Calculated properties

the PbSSeSn(11-20) surface [P3m1] (4.1 Å slab) was studied in DFT-PBE, where its ionisation energy equals 4.9 eV.
Within PBE+D3(BJ), SSeTi [P3m1] is found to have a density of states within about 0.2 eV of the Fermi energy of 0.249 states/eV per atom and an average v_F of 3.660 10⁵ m/s.